## bare Ru(0001), reaction Ru(tmm)(CO)3 → Ru(tmm)(CO)2* + CO* (Ru(tmm)(CO)3 = tricarbonyl(trimethylenemethane)ruthenium) at a full inhibitor layer of isopropanol (bound by iPrOH → C3H7O* + ½ H2; 3.8 per nm²), 1.57 nm² cell, gas at 10 Pa
transition-state theory on rev-vdW-DF2//r2SCAN+rVV10 results
remark: not checked against measurements; from a constrained structure, not a true saddle; the inhibitors move aside, over an unknown barrier; the rate leaves out the wait in a deeper state, so may be far too fast; the top may be a constrained point on the way into the layer; with estimated vibrations
log10 of the net rate per site in s⁻¹ at 150 °C, for this reaction in the absence of competing ones: -13.6
log10 of the net rate per site in s⁻¹ at 250 °C, for this reaction in the absence of competing ones: -11.2
log10 of the net rate per site in s⁻¹ at 350 °C, for this reaction in the absence of competing ones: -9.5

## amorphous Al$_{2}$O$_{3}$ with 7.2 OH/nm², reaction O-H* + AsH3 → O-AsH2* + H2, surface cell area 1.11 nm², p = 10 Pa
transition-state theory on optB88-vdW//r2SCAN+rVV10 results
remark: r2SCAN+rVV10 missed its lab check on sticking probabilities; a lower path may exist; a product has no bond to the surface, and might desorb; includes a surface proton's move; one patch of a glass that a learned potential made; the slab has a lower form
log10 of the net rate per site in s⁻¹ at 150 °C, for this reaction in the absence of competing ones: -15.5
log10 of the net rate per site in s⁻¹ at 250 °C, for this reaction in the absence of competing ones: -12.5
log10 of the net rate per site in s⁻¹ at 350 °C, for this reaction in the absence of competing ones: -10.5
log10 of the net rate per site in s⁻¹ at 450 °C, for this reaction in the absence of competing ones: -8.9

## bare Mo(110), reaction Ru(tmm)(CO)3 → C7H5O3Ru* + H* (by C-H scission; Ru(tmm)(CO)3 = tricarbonyl(trimethylenemethane)ruthenium) at a full inhibitor layer of trimethoxy(propyl)silane (bound by Si(nPr)(OMe)3 → SiC5H13O2* + CH2O* + ½ H2; 2.0 per nm²), 1.54 nm² cell, gas at 10 Pa
transition-state theory on r2SCAN+rVV10 results
remark: not checked against measurements; an unconfirmed saddle; assumes that the H is carried off; with estimated vibrations
log10 of the net rate per site in s⁻¹ at 150 °C, for this reaction in the absence of competing ones: -2.0
log10 of the net rate per site in s⁻¹ at 250 °C, for this reaction in the absence of competing ones: -2.2
log10 of the net rate per site in s⁻¹ at 350 °C, for this reaction in the absence of competing ones: -2.3

## clean TiN(100), reaction [CH3O]* + Ru(PhEt)(Et-chd) → [CH3O]Ru(PhEt)* + Et-chd (Ru(PhEt)(Et-chd) = (1-ethyl-1,4-cyclohexadiene)(ethylbenzene)ruthenium) at a full inhibitor layer of trimethoxy(propyl)silane (bound by Si(nPr)(OMe)3 → SiC5H13O2* + CH3O*; 1.7 per nm²), surface cell area 1.78 nm², p = 10 Pa
transition-state theory on rev-vdW-DF2//r2SCAN+rVV10 results
remark: not checked against measurements; a spectator ligand has slipped on or left its metal; from a constrained structure, not a true saddle; its electronic state is in doubt; the separated products may be too high; with estimated vibrations
log10 of the net rate per site in s⁻¹ at 150 °C, for this reaction in the absence of competing ones: -25.3
log10 of the net rate per site in s⁻¹ at 250 °C, for this reaction in the absence of competing ones: -20.7
log10 of the net rate per site in s⁻¹ at 350 °C, for this reaction in the absence of competing ones: -17.6

## amorphous Si3N4 with 4.3 NH2 and 4.3 NH per nm², reaction C2F3O2* + H2O → CF3COOH + OH* at a full inhibitor layer of CF3COOH (bound by CF3COOH + NH2* → C2O2F3* + NH3; 3.4 per nm²), 1.16 nm² cell, gas at 10 Pa
transition-state theory on rev-vdW-DF2//r2SCAN+rVV10 results
remark: r2SCAN+rVV10 missed its lab check on layers' densities and losses; a higher saddle may lie on the way; its edge-sharing tetrahedra may be unusually reactive; one patch of a glass that a learned potential made; the loss may only thin the layer; the slab has a lower form
log10 of the net rate per site in s⁻¹ at 150 °C, for this reaction in the absence of competing ones: -1.9
log10 of the net rate per site in s⁻¹ at 250 °C, for this reaction in the absence of competing ones: -1.6
log10 of the net rate per site in s⁻¹ at 350 °C, for this reaction in the absence of competing ones: -1.3
log10 of the net rate per site in s⁻¹ at 450 °C, for this reaction in the absence of competing ones: -1.1

## amorphous SiO$_{2}$ with 4.1 OH/nm², reaction [C7H17NO2Si]H* + Hf(NMe2)4 → [C7H17NO2Si]Hf(NMe2)3* + HNMe2 (Hf(NMe2)4 = tetrakis(dimethylamido)hafnium) at a full inhibitor layer of (3-aminopropyl)triethoxysilane (bound by APTES + H* → SiC7H18NO2* + C2H6O; 1.4 per nm²), less one molecule per cell,, surface cell area 1.45 nm², p = 10 Pa
transition-state theory on optB88-vdW//r2SCAN+rVV10 results
remark: not checked against measurements; one patch of a glass that a learned potential made; other bonds change too; the slab has a lower form; with estimated vibrations
log10 of the net rate per site in s⁻¹ at 150 °C, for this reaction in the absence of competing ones: -0.5
log10 of the net rate per site in s⁻¹ at 250 °C, for this reaction in the absence of competing ones: -1.4
log10 of the net rate per site in s⁻¹ at 350 °C, for this reaction in the absence of competing ones: -2.0

## clean tungsten (110) surface, reaction MoCl5 → MoCl4* + Cl* at a full inhibitor layer of hexafluoroacetylacetone (enol) (bound by Hhfac → C5HO2F6* + ½ H2; 2.0 per nm²), less one molecule per cell,, surface cell area 1.48 nm², p = 10 Pa
transition-state theory on optB88-vdW//r2SCAN+rVV10 results
remark: not checked against measurements; from a constrained structure, not a true saddle; with estimated vibrations
log10 of the net rate per site in s⁻¹ at 250 °C, for this reaction in the absence of competing ones: 4.1
log10 of the net rate per site in s⁻¹ at 400 °C, for this reaction in the absence of competing ones: 4.0
log10 of the net rate per site in s⁻¹ at 550 °C, for this reaction in the absence of competing ones: 3.7

## amorphous WO$_{3}$, OH coverage 4.1 nm⁻² (native WOx model), reaction Hf(NMe2)4 → HfC8H24N4(H2)* (in which the surface's O-H bond parts, with what it took from the surface in brackets; Hf(NMe2)4 = tetrakis(dimethylamido)hafnium) at a full inhibitor layer of (dimethylamino)trimethylsilane (bound by SiMe3(NMe2) + H* → SiC3H9* + C2H7N; 2.7 per nm²), less one molecule per cell,, surface cell area 1.46 nm², p = 10 Pa
transition-state theory on r2SCAN+rVV10 results
remark: not checked against measurements; an unconfirmed saddle; one patch of a glass that a learned potential made; the product can fall back, so it assumes a further step that takes 1 s; with estimated vibrations
log10 of the net rate per site in s⁻¹ at 150 °C, for this reaction in the absence of competing ones: -11.6
log10 of the net rate per site in s⁻¹ at 250 °C, for this reaction in the absence of competing ones: -12.9
log10 of the net rate per site in s⁻¹ at 350 °C, for this reaction in the absence of competing ones: -13.9

## monoclinic ZrO$_{2}$($\bar{1}$11), hydroxylated (4.5 bridging OH per nm²), reaction O-H* + Ru(EtCp)2 → O-Ru(EtCp)* + EtCpH (Ru(EtCp)2 = bis(ethylcyclopentadienyl)ruthenium) at a full inhibitor layer of bis(dimethylamino)dimethylsilane (bound by SiMe2(NMe2)2 + H* → SiC4H12N* + C2H7N; 2.3 per nm²), less one molecule per cell,, surface cell area 1.33 nm², p = 10 Pa
transition-state theory on ωB97M-V//r2SCAN+rVV10 results
remark: not checked against measurements; with estimated vibrations
log10 of the net rate per site in s⁻¹ at 150 °C, for this reaction in the absence of competing ones: -23.7
log10 of the net rate per site in s⁻¹ at 250 °C, for this reaction in the absence of competing ones: -19.0
log10 of the net rate per site in s⁻¹ at 350 °C, for this reaction in the absence of competing ones: -16.2

## clean copper (111) surface, reaction [CH3S]* + HfCp(NMe2)3 → NMe2* + [CH3S]Hf(C5H5)(NMe2)2 (HfCp(NMe2)3 = (cyclopentadienyl)tris(dimethylamido)hafnium) at a full inhibitor layer of methanethiol (bound by MeSH → CH3S* + ½ H2; 6.1 per nm²), less one molecule per cell,, surface cell area 1.48 nm², p = 10 Pa
transition-state theory on rev-vdW-DF2//r2SCAN+rVV10 results
remark: not checked against measurements; with estimated vibrations
log10 of the net rate per site in s⁻¹ at 150 °C, for this reaction in the absence of competing ones: -13.4
log10 of the net rate per site in s⁻¹ at 250 °C, for this reaction in the absence of competing ones: -11.4
log10 of the net rate per site in s⁻¹ at 350 °C, for this reaction in the absence of competing ones: -9.9

## amorphous HfO$_{2}$ with 6.7 OH/nm², reaction O-H* + BuCN → O-(BuCN·H)* (BuCN = pentanenitrile), surface cell area 1.19 nm², p = 10 Pa
transition-state theory on HSE06-D3(BJ)//r2SCAN+rVV10 results
remark: r2SCAN+rVV10 missed its lab check on sticking probabilities; one patch of a glass that a learned potential made; the product can fall back, so it assumes a further step that takes 1 s
log10 of the net rate per site in s⁻¹ at 150 °C, for this reaction in the absence of competing ones: -5.1
log10 of the net rate per site in s⁻¹ at 250 °C, for this reaction in the absence of competing ones: -4.6
log10 of the net rate per site in s⁻¹ at 350 °C, for this reaction in the absence of competing ones: -5.9
log10 of the net rate per site in s⁻¹ at 450 °C, for this reaction in the absence of competing ones: -7.3

## Cl-capped silicon (100)-(2×1) surface, one Cl on each atom of the dimers, reaction SnCl4 → SnCl3* + Cl* (opening one of the surface's Si-Si bonds), surface cell area 1.18 nm², p = 10 Pa
transition-state theory on HSE06-D3(BJ)//r2SCAN+rVV10 results
remark: r2SCAN+rVV10 missed its lab check on sticking probabilities; a lower path may exist; its electronic state is in doubt; the product can fall back, so it assumes a further step that takes 1 s
log10 of the net rate per site in s⁻¹ at 150 °C, for this reaction in the absence of competing ones: -27.4
log10 of the net rate per site in s⁻¹ at 250 °C, for this reaction in the absence of competing ones: -24.5
log10 of the net rate per site in s⁻¹ at 350 °C, for this reaction in the absence of competing ones: -22.6
log10 of the net rate per site in s⁻¹ at 450 °C, for this reaction in the absence of competing ones: -21.2

## clean platinum (111) surface, reaction Ru(tmm)(CO)3 → C7H5O3Ru* + H* (by C-H scission; Ru(tmm)(CO)3 = tricarbonyl(trimethylenemethane)ruthenium) at a full inhibitor layer of (dimethylamino)trimethylsilane (bound by SiMe3(NMe2) → SiC5H14N* + ½ H2; 1.8 per nm²), surface cell area 1.67 nm², p = 10 Pa
transition-state theory on rev-vdW-DF2//r2SCAN+rVV10 results
remark: not checked against measurements; other bonds change too; the inhibitors move aside, over an unknown barrier; with estimated vibrations
log10 of the net rate per site in s⁻¹ at 150 °C, for this reaction in the absence of competing ones: -16.5
log10 of the net rate per site in s⁻¹ at 250 °C, for this reaction in the absence of competing ones: -13.7
log10 of the net rate per site in s⁻¹ at 350 °C, for this reaction in the absence of competing ones: -11.8

## Cu$_{2}$O(100) slab with 5.6 bridge-bonded OH per nm² (native Cu oxide model), reaction Mo(NtBu)2(NMe2)2 → Mo(NtBu)2(NMe2)* + NMe2* (with further changes of bonds; Mo(NtBu)2(NMe2)2 = bis(tert-butylimido)bis(dimethylamido)molybdenum), surface cell area 1.43 nm², p = 10 Pa
transition-state theory on rev-vdW-DF2//r2SCAN+rVV10 results
remark: this method missed its lab check on sticking probabilities; a lower path may exist; other bonds change too; the product can fall back, so it assumes a further step that takes 1 s; with estimated vibrations
log10 of the net rate per site in s⁻¹ at 150 °C, for this reaction in the absence of competing ones: -7.4
log10 of the net rate per site in s⁻¹ at 250 °C, for this reaction in the absence of competing ones: -7.2
log10 of the net rate per site in s⁻¹ at 350 °C, for this reaction in the absence of competing ones: -7.3
log10 of the net rate per site in s⁻¹ at 450 °C, for this reaction in the absence of competing ones: -8.8

## hydroxyl-covered wurtzite ZnO(0001) (bridging OH coverage 5.6 nm⁻²), reaction OH* + aniline → NHPh* + H2O, surface cell area 1.08 nm², p = 10 Pa
transition-state theory on rev-vdW-DF2//r2SCAN+rVV10 results
remark: this method missed its lab check on sticking probabilities; includes a rearrangement of the surface; no saddle was found; the polar slab has an unscreened field
log10 of the net rate per site in s⁻¹ at 150 °C, for this reaction in the absence of competing ones: 2.9
log10 of the net rate per site in s⁻¹ at 250 °C, for this reaction in the absence of competing ones: 3.4
log10 of the net rate per site in s⁻¹ at 350 °C, for this reaction in the absence of competing ones: 3.2
log10 of the net rate per site in s⁻¹ at 450 °C, for this reaction in the absence of competing ones: 3.1

## AlN(0001) with 3/4 ML NH$_{2}$ and 1/4 ML NH$_{3}$ on the top-layer Al atoms, reaction N-H* + HfCpCl3 → N-Hf(C5H5)Cl2* + HCl (HfCpCl3 = trichloro(cyclopentadienyl)hafnium), surface cell area 1.00 nm², p = 10 Pa
transition-state theory on rev-vdW-DF2//r2SCAN+rVV10 results
remark: this method missed its lab check on sticking probabilities; the adsorbed by-product has given its proton to another atom; the polar slab has an unscreened field
log10 of the net rate per site in s⁻¹ at 150 °C, for this reaction in the absence of competing ones: -10.8
log10 of the net rate per site in s⁻¹ at 250 °C, for this reaction in the absence of competing ones: -9.3
log10 of the net rate per site in s⁻¹ at 350 °C, for this reaction in the absence of competing ones: -8.3
log10 of the net rate per site in s⁻¹ at 450 °C, for this reaction in the absence of competing ones: -7.6

## OH-terminated a-MoO$_{3}$ (4.1 OH/nm²) as a model for molybdenum native oxide, reaction O-H* + butanal → O-(butanal·H)*, surface cell area 1.46 nm², p = 10 Pa
transition-state theory on ωB97M-V//r2SCAN+rVV10 results
remark: r2SCAN+rVV10 missed its lab check on sticking probabilities; an upper limit; from a constrained structure, not a true saddle; one patch of a glass that a learned potential made; the product can fall back, so it assumes a further step that takes 1 s; with estimated vibrations
log10 of the net rate per site in s⁻¹ at 150 °C, for this reaction in the absence of competing ones: -3.5
log10 of the net rate per site in s⁻¹ at 250 °C, for this reaction in the absence of competing ones: -5.6
log10 of the net rate per site in s⁻¹ at 350 °C, for this reaction in the absence of competing ones: -7.1
log10 of the net rate per site in s⁻¹ at 450 °C, for this reaction in the absence of competing ones: -8.1